Relaxed structures from a DFT study of these cases:
- a Ga dangling bond (backed by three N) with added NH2 near the interface of Si3N4 on the polar faces of GaN
- a Ga dangling bond (backed by three N) near the interface of Si3N4 on the polar faces of GaN

They can include metastable forms and reference structures, such as a clean host or a free molecule. Learned potentials proposed many of the starting structures, and made any amorphous part.

A periodic cell (Ga75H22N147Si50, charge +2), relaxed in r2SCAN:
294
Lattice="11.4786 0 0 -0.4415 11.4701 0 -0.2932 -0.2245 23.9293" pbc="T T T"
H 7.228 10.299 0.02
N 10.159 1.232 0.444
N 0.03 6.631 0.545
N 9.183 4.404 0.69
N 6.99 1.968 0.791
N 3.839 2.717 0.844
N 0.758 3.568 0.842
N 6.131 4.985 0.768
N 2.168 8.86 0.816
N 10.536 9.637 0.769
N 4.301 11.094 0.785
N 1.683 0.444 0.884
N 3.052 5.777 0.904
N 8.299 7.355 0.921
N 5.262 8.081 0.882
N 7.413 10.404 1.006
Ga 8.734 2.502 1.258
Ga 10.124 7.844 1.345
Ga 9.226 10.97 1.313
Ga 0.379 1.695 1.372
Ga 5.695 3.176 1.413
Ga 10.944 4.879 1.426
Ga 4.77 6.271 1.416
Ga 1.765 7.046 1.371
Ga 0.833 10.168 1.376
Ga 6.533 0.274 1.451
Ga 3.393 0.907 1.465
Ga 2.573 4.066 1.474
Ga 7.847 5.564 1.465
Ga 3.918 9.338 1.489
Ga 6.997 8.616 1.557
N 0.353 1.742 3.335
N 8.792 2.505 3.263
N 10.964 4.834 3.339
N 1.691 7.089 3.341
N 10.102 7.847 3.301
N 0.814 10.125 3.343
N 9.217 10.937 3.286
N 6.532 0.199 3.395
N 3.471 0.948 3.403
N 5.654 3.262 3.364
N 2.568 4.007 3.405
N 7.871 5.551 3.378
N 4.808 6.317 3.375
N 3.908 9.363 3.402
N 6.998 8.611 3.457
Ga 1.679 0.45 3.986
Ga 10.083 1.234 3.986
Ga 7.01 1.996 3.961
Ga 3.903 2.737 4.024
Ga 0.797 3.513 3.997
Ga 9.205 4.269 3.98
Ga 6.101 5.03 4.019
Ga 3.022 5.811 3.988
Ga -0.058 6.605 4.012
Ga 8.348 7.336 4.015
Ga 2.124 8.864 4.013
Ga 10.524 9.646 3.963
Ga 7.453 10.425 4.001
Ga 4.347 11.153 4.05
Ga 5.228 8.085 4.055
N 1.686 0.454 5.95
N 10.087 1.222 5.944
N 7.002 1.987 5.924
N 0.807 3.513 5.945
N 9.21 4.276 5.924
N 3.021 5.807 5.942
N 10.525 9.643 5.917
N 7.449 10.411 5.948
N 3.902 2.745 5.965
N 6.111 5.033 5.957
N -0.066 6.585 5.953
N 8.34 7.343 5.953
N 5.224 8.092 5.986
N 2.131 8.87 5.954
N 4.344 11.154 5.987
Ga 6.559 0.207 6.591
Ga 3.452 0.964 6.599
Ga 0.375 1.731 6.604
Ga 8.756 2.496 6.571
Ga 5.672 3.244 6.588
Ga 2.578 4.025 6.586
Ga 10.972 4.793 6.577
Ga 7.881 5.553 6.561
Ga 4.782 6.299 6.6
Ga 1.71 7.084 6.59
Ga 10.099 7.876 6.592
Ga 7.002 8.623 6.572
Ga 3.893 9.368 6.605
Ga 0.805 10.14 6.596
Ga 9.212 10.905 6.591
N 3.461 0.967 8.547
N 8.748 2.502 8.519
N 5.665 3.237 8.54
N 2.585 4.021 8.541
N 10.983 4.796 8.526
N 7.876 5.564 8.499
N 4.786 6.286 8.548
N 1.717 7.082 8.533
N 10.105 7.899 8.542
N 6.993 8.623 8.516
N 3.89 9.353 8.545
N 6.549 0.193 8.552
N 0.384 1.729 8.576
N 0.813 10.129 8.557
N 9.209 10.899 8.55
Ga 10.065 1.224 9.145
Ga 9.201 4.298 9.121
Ga -0.058 6.601 9.132
Ga 8.332 7.352 9.116
Ga 5.233 8.08 9.135
Ga 1.72 0.424 9.205
Ga 6.991 1.977 9.18
Ga 3.896 2.747 9.2
Ga 0.834 3.531 9.191
Ga 6.127 5.016 9.153
Ga 3.014 5.797 9.194
Ga 2.132 8.854 9.21
Ga 7.438 10.392 9.175
Ga 4.323 11.138 9.163
Ga 10.544 9.674 9.257
N 8.344 7.372 11.035
N 10.034 1.238 11.084
N 9.198 4.333 11.051
N 6.141 4.98 11.113
N -0.061 6.632 11.056
N 5.244 8.039 11.077
N 4.286 11.087 11.103
N 1.736 0.403 11.156
N 6.992 1.958 11.155
N 3.893 2.751 11.165
N 0.837 3.549 11.186
N 3.006 5.795 11.153
N 2.142 8.828 11.176
N 7.422 10.389 11.152
N 10.552 9.735 11.299
Ga 0.359 1.712 11.614
Ga 10.959 4.863 11.643
Ga 6.475 0.156 11.711
Ga 8.772 2.56 11.701
Ga 7.875 5.617 11.709
Ga 4.8 6.247 11.7
Ga 10.091 7.893 11.725
Ga 6.998 8.581 11.697
Ga 3.931 9.279 11.734
Ga 3.476 0.946 11.825
Ga 5.666 3.21 11.754
Ga 1.672 7.049 11.806
Ga 9.127 10.99 11.816
Ga 2.604 4.041 11.901
Ga 0.92 10.115 11.965
H 3.604 1.064 13.408
N 0.296 1.436 13.443
N 6.111 0.023 13.556
N 8.94 2.934 13.563
N 10.794 5.186 13.585
N 8.079 5.766 13.635
N 5.004 6.089 13.61
N 9.999 7.805 13.629
N 6.982 8.273 13.593
H 11.128 0.698 13.682
N 1.412 7.104 13.745
N 4.059 8.672 13.743
H 1.198 1.131 13.788
N 2.956 4.253 13.83
N 5.578 3.119 13.893
N 9.033 -0.016 13.951
H -0.022 4.514 14.005
N 1.549 9.793 13.982
H 6.557 3.378 14.078
Si 9.151 4.558 14.086
H 4.262 9.612 14.12
Si 8.4 7.41 14.15
Si 5.496 7.608 14.197
Si -0.22 6.819 14.27
H 0.369 2.652 14.442
Si 4.578 4.635 14.38
Si 2.391 8.325 14.48
H 9.304 10.924 14.504
Si 5.663 1.343 14.605
Si 6.97 11.165 14.621
Si 8.857 1.71 14.744
N 0.53 3.411 15.189
N 7.281 1.363 15.316
Si 2.132 3.92 15.307
Si 0.897 10.544 15.308
N 1.571 0.739 15.63
N 10.669 10.653 15.712
N 9.198 4.324 15.758
N 4.687 0.485 15.918
N 3.337 2.762 15.887
N 5.702 7.637 15.909
N 8.472 7.85 15.86
N 6.59 10.163 15.929
N 10.09 1.832 15.979
N -0.385 6.784 16.026
N 4.723 4.832 16.108
Si 10.608 3.464 16.204
N 2.822 8.022 16.175
Si -0.094 0.806 16.336
Si 3.071 1.168 16.313
H 9.012 5.111 16.364
N 1.959 5.269 16.428
Si 7.045 8.578 16.447
Si 9.802 7.575 16.907
Si 4.391 7.92 16.907
N 1.26 9.948 16.931
Si 5.29 10.864 16.926
Si 4.556 3.353 17.008
H 6.44 2.068 17.091
Si 3.456 5.403 17.223
Si 0.49 5.751 17.173
Si -0.38 10.185 17.332
N 4.241 9.579 17.52
N 11.066 4.214 17.645
Si 2.511 9.135 17.632
N 5.697 2.353 17.737
H 6.816 6.03 17.848
N 2.635 1.344 17.963
N 10.275 8.906 17.961
N -0.118 0.306 18.051
N 9.402 6.431 18.107
N 4.077 6.702 18.119
N 6.86 0.112 18.183
N 3.505 4.003 18.216
N 7.081 8.761 18.16
H 1.972 0.652 18.294
H 8.773 2.126 18.637
N 0.607 6.747 18.611
Si 7.931 5.98 18.806
Si 7.377 10.352 18.893
Si 2.683 2.731 18.966
Si 10.065 3.876 19.079
Si 5.922 1.26 19.171
N 9.649 2.196 19.15
N 8.365 4.42 19.356
Si 10.569 6.51 19.391
N 2.126 8.832 19.362
Si 10.366 0.677 19.452
N 8.98 10.666 19.523
Si 6.508 8.121 19.73
Si 10.105 9.291 19.664
Si 4.289 6.274 19.844
N 4.985 -0.074 19.964
N 1.307 3.021 19.985
Si 1.612 7.258 19.965
N 3.823 2.297 20.141
N 10.944 4.975 20.097
N 5.437 4.895 20.174
N 2.574 5.85 20.286
N 7.506 6.857 20.259
N 9.9 7.764 20.342
N 4.902 7.917 20.291
N 6.644 9.748 20.329
N 6.407 2.467 20.378
N 2.148 0.311 20.517
Si 7.128 4.029 20.453
Si 1.143 4.648 20.633
N -0.023 9.876 20.611
Si 1.724 10.056 20.597
Si 3.781 0.732 20.807
Si 4.905 3.365 20.774
Si 4.787 9.726 20.821
Si 1.132 1.583 21.07
H -0.383 10.686 21.134
N 10.994 0.922 21.158
Si 8.692 7.364 21.493
H 0.174 8.231 21.54
N 0.703 7.359 21.573
N 3.142 9.873 21.69
Si 7.265 10.094 21.928
N 8.362 0.285 22.153
N 7.365 4.297 22.185
N 0.786 4.824 22.34
N 8.207 8.743 22.332
N 4.517 3.64 22.426
N 9.551 6.015 22.368
N 5.535 10.144 22.415
H 7.563 0.82 22.515
N 4.083 0.937 22.481
Si 9.801 1.255 22.514
N 10.124 3.031 22.521
N 1.674 2.285 22.556
H 5.498 6.121 22.565
Si -0.163 6.231 22.663
Si 8.97 4.389 22.849
Si 5.791 4.726 22.953
Si 4.057 10.826 22.97
Si 3.434 2.402 23.055
Si 0.376 3.344 23.052
H 1.936 8.627 23.723
H 10.162 9.392 23.677
H 7.945 7.284 23.841
H 5.011 7.911 23.792

A periodic cell (Ga75H22N147Si50), relaxed in r2SCAN:
294
Lattice="11.4786 0 0 -0.4415 11.4701 0 -0.2932 -0.2245 23.9293" pbc="T T T"
H 7.236 10.298 0.018
N 10.16 1.232 0.444
N 0.032 6.629 0.545
N 9.184 4.404 0.688
N 1.686 0.432 0.833
N 6.994 1.966 0.79
N 3.84 2.714 0.842
N 0.762 3.566 0.839
N 6.135 4.983 0.768
N 2.168 8.856 0.82
N 10.538 9.634 0.773
N 4.304 11.09 0.783
N 3.059 5.777 0.857
N 8.303 7.355 0.922
N 5.265 8.078 0.885
N 7.416 10.403 1.006
Ga 8.737 2.499 1.248
Ga 10.133 7.839 1.34
Ga 9.231 10.97 1.307
Ga 6.53 0.274 1.441
Ga 3.372 0.901 1.449
Ga 0.404 1.678 1.354
Ga 5.694 3.172 1.403
Ga 10.951 4.875 1.418
Ga 4.753 6.262 1.409
Ga 1.786 7.029 1.357
Ga 0.842 10.181 1.373
Ga 2.584 4.088 1.46
Ga 7.847 5.562 1.459
Ga 3.917 9.335 1.483
Ga 6.998 8.614 1.552
N 0.355 1.74 3.33
N 8.795 2.504 3.263
N 10.966 4.833 3.335
N 1.692 7.088 3.34
N 10.104 7.845 3.301
N 0.815 10.12 3.348
N 9.219 10.936 3.286
N 6.534 0.196 3.392
N 3.474 0.946 3.397
N 5.655 3.261 3.361
N 2.57 4.003 3.4
N 7.874 5.55 3.377
N 4.815 6.316 3.378
N 3.91 9.361 3.401
N 7.001 8.611 3.456
Ga 1.681 0.448 3.974
Ga 10.089 1.235 3.979
Ga 7.01 1.995 3.95
Ga 3.902 2.734 4.014
Ga 0.803 3.509 3.987
Ga 9.209 4.268 3.973
Ga 6.101 5.029 4.014
Ga 3.024 5.808 3.974
Ga -0.052 6.603 4.006
Ga 8.351 7.335 4.01
Ga 2.123 8.859 4.007
Ga 10.529 9.644 3.959
Ga 7.454 10.426 3.995
Ga 4.345 11.153 4.042
Ga 5.229 8.081 4.051
N 1.688 0.453 5.945
N 10.088 1.221 5.942
N 7.003 1.985 5.919
N 0.808 3.512 5.941
N 9.211 4.276 5.921
N 3.022 5.806 5.936
N 10.524 9.642 5.917
N 7.45 10.41 5.946
N 3.904 2.744 5.961
N 6.114 5.032 5.955
N -0.066 6.584 5.951
N 8.341 7.342 5.951
N 5.226 8.092 5.984
N 2.133 8.869 5.953
N 4.346 11.153 5.983
Ga 6.56 0.207 6.587
Ga 3.453 0.964 6.593
Ga 0.377 1.731 6.598
Ga 8.757 2.494 6.566
Ga 5.673 3.243 6.583
Ga 2.58 4.024 6.579
Ga 10.975 4.791 6.574
Ga 7.882 5.552 6.558
Ga 4.783 6.298 6.594
Ga 1.712 7.083 6.585
Ga 10.101 7.875 6.591
Ga 7.002 8.622 6.57
Ga 3.893 9.368 6.602
Ga 0.807 10.14 6.591
Ga 9.212 10.904 6.589
N 6.55 0.193 8.549
N 3.462 0.966 8.541
N 8.747 2.503 8.515
N 5.666 3.237 8.534
N 2.584 4.02 8.534
N 10.984 4.795 8.523
N 7.877 5.563 8.496
N 4.787 6.286 8.541
N 1.717 7.083 8.528
N 10.105 7.9 8.54
N 6.993 8.623 8.514
N 3.89 9.353 8.542
N 9.208 10.897 8.548
N 0.384 1.727 8.57
N 0.813 10.128 8.553
Ga 10.065 1.224 9.143
Ga 9.202 4.298 9.121
Ga -0.056 6.6 9.132
Ga 8.332 7.351 9.116
Ga 5.231 8.079 9.135
Ga 1.722 0.423 9.203
Ga 6.989 1.978 9.181
Ga 3.896 2.748 9.2
Ga 0.836 3.529 9.193
Ga 6.127 5.015 9.154
Ga 3.013 5.797 9.194
Ga 2.132 8.854 9.213
Ga 7.438 10.393 9.178
Ga 4.322 11.138 9.164
Ga 10.546 9.674 9.262
N 9.197 4.334 11.047
N 8.344 7.373 11.032
N 1.737 0.4 11.147
N 10.028 1.236 11.078
N 6.139 4.981 11.107
N 3.003 5.797 11.142
N -0.061 6.631 11.052
N 5.242 8.041 11.072
N 4.285 11.088 11.1
N 6.989 1.961 11.151
N 3.892 2.754 11.156
N 0.835 3.545 11.18
N 2.141 8.831 11.174
N 7.419 10.39 11.152
N 10.552 9.737 11.299
Ga 0.359 1.706 11.613
Ga 10.961 4.861 11.646
Ga 6.471 0.16 11.72
Ga 8.77 2.56 11.701
Ga 7.871 5.617 11.715
Ga 4.794 6.246 11.705
Ga 10.092 7.892 11.729
Ga 6.995 8.58 11.7
Ga 3.929 9.279 11.742
Ga 3.473 0.952 11.824
Ga 5.66 3.212 11.769
Ga 1.673 7.048 11.815
Ga 9.124 10.991 11.825
Ga 2.601 4.046 11.919
Ga 0.925 10.118 11.986
H 3.597 1.064 13.402
N 0.27 1.415 13.429
N 6.099 0.03 13.559
N 8.938 2.935 13.559
N 10.798 5.185 13.583
N 8.084 5.765 13.631
N 5.002 6.093 13.603
N 9.998 7.81 13.627
N 6.982 8.27 13.589
H 11.099 0.685 13.676
N 1.402 7.12 13.738
N 4.059 8.677 13.739
H 1.163 1.137 13.819
N 2.935 4.257 13.806
N 5.57 3.124 13.875
N 9.022 -0.014 13.951
H -0.014 4.518 14.01
N 1.558 9.811 13.976
H 6.544 3.389 14.078
Si 9.153 4.56 14.084
Si 8.401 7.409 14.147
H 4.261 9.614 14.123
Si 5.493 7.601 14.194
Si -0.217 6.825 14.267
H 0.358 2.655 14.439
Si 4.54 4.641 14.362
Si 2.384 8.329 14.482
H 9.291 10.928 14.509
Si 5.636 1.349 14.618
Si 6.956 11.176 14.626
Si 8.849 1.716 14.747
N 0.534 3.401 15.182
N 7.271 1.372 15.314
Si 2.153 3.891 15.281
Si 0.903 10.557 15.305
N 1.566 0.75 15.623
N 10.671 10.654 15.705
N 9.201 4.32 15.752
N 4.68 0.462 15.925
N 3.368 2.731 15.864
N 5.699 7.641 15.905
N 8.47 7.85 15.855
N 6.59 10.166 15.929
N 10.087 1.83 15.975
N -0.389 6.781 16.019
N 4.707 4.831 16.093
Si 10.614 3.46 16.197
N 2.816 8.027 16.168
Si -0.089 0.808 16.333
Si 3.06 1.17 16.331
H 9.021 5.106 16.362
N 1.953 5.25 16.41
Si 7.041 8.579 16.444
Si 9.802 7.574 16.903
Si 4.382 7.918 16.901
N 1.263 9.954 16.928
Si 5.279 10.853 16.932
Si 4.541 3.344 16.993
H 6.431 2.066 17.083
Si 3.445 5.392 17.21
Si 0.498 5.744 17.163
Si -0.378 10.185 17.326
N 4.248 9.567 17.536
N 11.064 4.211 17.637
Si 2.513 9.135 17.624
N 5.701 2.364 17.735
H 6.81 6.034 17.845
N -0.129 0.303 18.044
N 2.633 1.342 17.975
N 10.274 8.908 17.953
N 9.395 6.427 18.096
N 4.067 6.695 18.109
N 6.861 0.113 18.181
N 3.5 4.001 18.212
N 7.085 8.76 18.157
H 2.061 0.609 18.368
H 8.771 2.125 18.631
N 0.604 6.746 18.598
Si 7.926 5.981 18.802
Si 7.376 10.351 18.89
Si 2.678 2.734 18.96
N 9.645 2.195 19.148
Si 10.063 3.878 19.073
Si 5.925 1.268 19.161
N 8.356 4.417 19.346
Si 10.364 0.676 19.447
Si 10.566 6.505 19.379
N 2.119 8.834 19.359
N 8.979 10.663 19.524
Si 6.502 8.117 19.725
Si 10.107 9.285 19.66
Si 4.278 6.269 19.833
N 4.98 -0.065 19.96
N 1.29 3.02 19.972
Si 1.605 7.258 19.957
N 10.927 4.975 20.093
N 3.8 2.309 20.16
N 5.431 4.897 20.178
N 2.566 5.85 20.281
N 7.499 6.854 20.254
N 9.902 7.759 20.331
N 4.896 7.916 20.283
N 6.639 9.746 20.324
N 6.4 2.467 20.381
Si 7.118 4.03 20.445
N 2.145 0.309 20.527
Si 1.123 4.646 20.623
N -0.025 9.878 20.608
Si 1.722 10.055 20.598
Si 3.778 0.74 20.807
Si 4.9 3.366 20.773
Si 4.783 9.73 20.812
Si 1.133 1.59 21.066
H -0.383 10.692 21.124
N 10.993 0.926 21.154
Si 8.694 7.364 21.479
H 0.168 8.228 21.534
N 0.708 7.363 21.576
N 3.143 9.87 21.689
Si 7.263 10.091 21.922
N 8.364 0.282 22.152
N 7.366 4.297 22.182
N 0.776 4.826 22.331
N 8.207 8.742 22.326
N 4.524 3.638 22.43
N 9.546 6.022 22.372
N 5.535 10.144 22.411
H 7.563 0.82 22.505
N 4.084 0.936 22.483
Si 9.804 1.256 22.508
N 1.679 2.299 22.545
N 10.122 3.031 22.524
H 5.505 6.123 22.569
Si -0.163 6.233 22.655
Si 8.971 4.392 22.842
Si 5.793 4.725 22.95
Si 0.382 3.348 23.048
Si 4.055 10.825 22.965
Si 3.432 2.405 23.05
H 1.935 8.627 23.727
H 10.171 9.393 23.681
H 7.954 7.284 23.841
H 5.011 7.906 23.795

A periodic cell (Ga75H22N147Si50), relaxed in r2SCAN:
294
Lattice="11.4786 0 0 -0.4415 11.4701 0 -0.2932 -0.2245 23.9293" pbc="T T T"
H 7.234 10.297 0.017
N 10.158 1.231 0.443
N 0.03 6.627 0.544
N 9.182 4.403 0.687
N 1.684 0.431 0.832
N 6.992 1.965 0.789
N 3.837 2.713 0.84
N 0.76 3.565 0.838
N 6.133 4.982 0.767
N 2.166 8.854 0.819
N 10.536 9.633 0.772
N 4.301 11.089 0.782
N 3.057 5.775 0.855
N 8.301 7.354 0.921
N 5.263 8.076 0.884
N 7.414 10.402 1.004
Ga 8.735 2.498 1.247
Ga 10.131 7.838 1.339
Ga 9.229 10.969 1.306
Ga 6.528 0.273 1.44
Ga 3.37 0.899 1.447
Ga 0.402 1.677 1.353
Ga 5.691 3.171 1.401
Ga 10.948 4.874 1.416
Ga 4.751 6.261 1.408
Ga 1.783 7.027 1.355
Ga 0.84 10.18 1.372
Ga 2.582 4.086 1.458
Ga 7.845 5.561 1.458
Ga 3.915 9.334 1.482
Ga 6.996 8.612 1.551
N 0.353 1.739 3.328
N 8.793 2.503 3.261
N 10.964 4.831 3.334
N 1.69 7.087 3.339
N 10.102 7.843 3.299
N 0.813 10.119 3.346
N 9.217 10.935 3.285
N 6.531 0.195 3.39
N 3.472 0.945 3.396
N 5.653 3.26 3.359
N 2.568 4.002 3.399
N 7.872 5.549 3.375
N 4.813 6.315 3.376
N 3.908 9.359 3.399
N 6.999 8.609 3.454
Ga 7.008 1.994 3.949
Ga 1.679 0.446 3.972
Ga 10.087 1.234 3.977
Ga 3.9 2.733 4.012
Ga 0.8 3.508 3.985
Ga 9.207 4.266 3.972
Ga 6.099 5.028 4.012
Ga 3.022 5.806 3.972
Ga -0.054 6.602 4.005
Ga 8.348 7.333 4.009
Ga 5.227 8.08 4.049
Ga 2.121 8.857 4.005
Ga 10.527 9.643 3.958
Ga 7.452 10.424 3.994
Ga 4.343 11.152 4.041
N 1.685 0.452 5.944
N 10.085 1.22 5.94
N 7.001 1.984 5.917
N 0.806 3.511 5.939
N 9.209 4.274 5.92
N 3.02 5.805 5.935
N -0.068 6.582 5.95
N 8.339 7.341 5.949
N 10.522 9.641 5.915
N 7.448 10.409 5.944
N 3.902 2.742 5.959
N 6.111 5.03 5.954
N 5.224 8.091 5.983
N 2.131 8.868 5.952
N 4.344 11.152 5.982
Ga 6.557 0.205 6.586
Ga 3.451 0.963 6.592
Ga 0.374 1.729 6.597
Ga 8.755 2.493 6.565
Ga 5.67 3.242 6.582
Ga 2.578 4.022 6.578
Ga 10.973 4.789 6.572
Ga 7.879 5.551 6.557
Ga 4.78 6.296 6.592
Ga 1.71 7.081 6.584
Ga 10.099 7.874 6.589
Ga 7 8.621 6.568
Ga 3.891 9.367 6.6
Ga 0.805 10.139 6.589
Ga 9.21 10.903 6.588
N 6.548 0.192 8.547
N 3.46 0.965 8.54
N 8.745 2.501 8.513
N 5.664 3.235 8.533
N 2.582 4.019 8.532
N 10.982 4.794 8.521
N 7.875 5.562 8.495
N 4.785 6.285 8.54
N 1.714 7.082 8.526
N 10.103 7.899 8.539
N 6.991 8.622 8.513
N 3.888 9.352 8.54
N 9.206 10.896 8.547
N 0.381 1.726 8.569
N 0.811 10.126 8.552
Ga 10.063 1.222 9.142
Ga 9.2 4.297 9.12
Ga -0.058 6.598 9.13
Ga 8.33 7.35 9.115
Ga 5.229 8.077 9.134
Ga 1.719 0.421 9.201
Ga 6.987 1.977 9.18
Ga 3.894 2.747 9.199
Ga 0.834 3.528 9.191
Ga 6.124 5.014 9.153
Ga 3.011 5.796 9.193
Ga 2.13 8.853 9.211
Ga 7.435 10.392 9.177
Ga 4.32 11.136 9.163
Ga 10.544 9.673 9.261
N 9.195 4.332 11.046
N 8.341 7.371 11.03
N 1.735 0.399 11.146
N 10.026 1.235 11.076
N 6.987 1.959 11.15
N 6.137 4.979 11.106
N 3.001 5.796 11.14
N -0.064 6.63 11.051
N 5.24 8.04 11.071
N 4.283 11.087 11.099
N 3.89 2.752 11.155
N 0.833 3.544 11.178
N 2.139 8.829 11.173
N 7.417 10.389 11.151
N 10.55 9.736 11.297
Ga 0.357 1.705 11.612
Ga 10.959 4.86 11.645
Ga 6.469 0.159 11.718
Ga 8.768 2.559 11.7
Ga 7.869 5.616 11.713
Ga 4.792 6.245 11.703
Ga 10.089 7.891 11.727
Ga 6.993 8.578 11.698
Ga 3.927 9.278 11.741
Ga 3.471 0.95 11.822
Ga 5.658 3.21 11.767
Ga 1.67 7.047 11.813
Ga 9.122 10.99 11.824
Ga 2.599 4.045 11.918
Ga 0.923 10.117 11.985
H 3.594 1.063 13.401
N 0.268 1.415 13.428
N 6.097 0.029 13.558
N 8.936 2.934 13.558
N 10.796 5.184 13.581
N 8.082 5.763 13.63
N 5 6.092 13.601
N 9.996 7.809 13.625
N 6.98 8.269 13.587
H 11.097 0.685 13.675
N 1.4 7.119 13.737
N 4.056 8.676 13.737
H 1.161 1.137 13.818
N 2.933 4.255 13.804
N 9.02 -0.015 13.949
N 5.568 3.123 13.873
H -0.017 4.517 14.009
N 1.556 9.81 13.975
H 6.541 3.387 14.077
Si 9.151 4.559 14.082
Si 8.399 7.408 14.146
H 4.259 9.613 14.121
Si 5.491 7.6 14.192
Si -0.219 6.824 14.265
H 0.356 2.654 14.438
Si 4.537 4.64 14.361
Si 2.381 8.328 14.48
H 9.289 10.927 14.507
Si 5.634 1.348 14.617
Si 6.955 11.174 14.625
Si 8.847 1.715 14.745
N 0.531 3.4 15.181
N 7.269 1.371 15.313
Si 2.151 3.89 15.279
Si 0.901 10.556 15.303
N 1.564 0.748 15.621
N 10.669 10.652 15.704
N 9.199 4.319 15.751
N 4.678 0.461 15.924
N 3.366 2.73 15.862
N 5.696 7.639 15.903
N 8.468 7.849 15.854
N 6.588 10.165 15.927
N 10.085 1.829 15.973
N -0.391 6.779 16.018
N 4.705 4.83 16.091
Si 10.612 3.459 16.196
N 2.813 8.026 16.167
Si -0.091 0.807 16.332
Si 3.058 1.169 16.329
H 9.019 5.104 16.361
N 1.951 5.249 16.409
Si 7.039 8.578 16.442
Si 9.8 7.573 16.901
Si 4.38 7.917 16.899
N 1.261 9.953 16.926
Si 5.278 10.852 16.93
Si 4.539 3.343 16.992
H 6.429 2.065 17.081
Si 3.443 5.391 17.209
Si 0.496 5.743 17.161
Si -0.381 10.184 17.324
N 4.246 9.566 17.535
N 11.062 4.21 17.636
Si 2.511 9.133 17.623
N 5.699 2.363 17.733
H 6.808 6.033 17.844
N -0.131 0.302 18.043
N 2.631 1.341 17.973
N 10.272 8.906 17.952
N 9.393 6.426 18.095
N 4.065 6.694 18.107
N 6.859 0.112 18.18
N 3.498 4 18.21
N 7.083 8.759 18.156
H 2.059 0.608 18.366
H 8.769 2.124 18.629
N 0.602 6.744 18.596
Si 7.924 5.98 18.801
Si 7.374 10.35 18.888
Si 2.676 2.733 18.958
N 9.643 2.194 19.146
Si 10.061 3.877 19.072
Si 5.923 1.267 19.16
N 8.354 4.416 19.344
Si 10.362 0.675 19.446
Si 10.564 6.504 19.378
N 2.117 8.833 19.358
N 8.976 10.662 19.522
Si 6.5 8.116 19.724
Si 10.104 9.284 19.659
Si 4.276 6.268 19.831
N 4.978 -0.066 19.958
N 1.288 3.019 19.97
Si 1.603 7.257 19.956
N 10.925 4.974 20.092
N 3.798 2.308 20.158
N 5.429 4.896 20.176
N 2.564 5.849 20.28
N 7.497 6.853 20.253
N 9.9 7.758 20.33
N 4.894 7.915 20.281
N 6.637 9.745 20.322
N 6.398 2.466 20.38
Si 7.116 4.029 20.444
N 2.143 0.308 20.525
Si 1.121 4.645 20.621
N -0.027 9.877 20.607
Si 1.72 10.054 20.596
Si 3.776 0.738 20.805
Si 4.898 3.365 20.772
Si 4.781 9.729 20.811
Si 1.131 1.589 21.064
H -0.385 10.691 21.123
N 10.991 0.925 21.153
Si 8.692 7.363 21.477
H 0.166 8.227 21.533
N 0.706 7.362 21.575
N 3.141 9.869 21.687
Si 7.261 10.089 21.92
N 8.362 0.281 22.15
N 7.364 4.296 22.18
N 0.774 4.825 22.33
N 8.205 8.741 22.324
N 4.522 3.637 22.428
N 9.544 6.02 22.37
N 5.532 10.143 22.41
H 7.561 0.819 22.503
N 4.082 0.935 22.481
Si 9.801 1.254 22.506
N 1.677 2.298 22.543
N 10.12 3.03 22.522
H 5.503 6.122 22.568
Si -0.165 6.232 22.654
Si 8.969 4.391 22.841
Si 5.79 4.724 22.948
Si 3.43 2.404 23.049
Si 0.38 3.347 23.046
Si 4.053 10.823 22.963
H 1.932 8.626 23.726
H 10.168 9.391 23.68
H 7.952 7.282 23.84
H 5.009 7.905 23.793
